Simulation summary

Task: estimate the MACE-MPA-0 (machine-learned potential) result for CoNb2O6 (space group P42/mnm) (remark: without LO-TO splitting).
Answer: top optical phonon 811 cm⁻¹